Simulation summary

clean Pt(111) surface, surface Pt atom (bonded to 9 Pt, and to C of the adsorbate; 0.2 Å above the adsorbate-free surface's top heavy atom) beside the adsorbed product of the step ZnEt2 → ZnEt* + Et*, coverage 0.94 per nm²; PBEsol ΔSCF on r2SCAN+rVV10 geometries (remark: its lab check passed, but had no case like this; the program warned about the relaxation's electronic state; the product may have lower forms); EB(Pt 4f7/2) (EF = 0, calibrated to one experimental line): 71.39 eV; Pt 4f7/2 BE shift from the substrate signal: 0.33 eV
adsorbate-free β-Si3N4(0001), Pt atom (in C8H12Pt; bonded to 3 C, and to N of the surface) of reacted Pt(MeCp)Me3 (split into C9H15Pt (on N and Si) and H (on N)), coverage 0.67 per nm²; r2SCAN ΔSCF on r2SCAN+rVV10 geometries (remark: its lab check passed, but had no case like this; the surface is metastable, as it has a lower form; its calibration, in a metal, may not carry over; other products may be lower; less sure for a transition metal in a compound); BE(Pt 4f7/2) relative to E_vac of the surface prior to adsorption (single-line experimental calibration): 78.92 eV